DFT results

rock-salt PbTe, uniaxial strain ∥ [001]: -1.2% / PBE0 / calculated E_gap: 1.67 eV [measured: unstrained PbTe (NaCl type, Fm-3m): band gap 0.29 eV (at L)]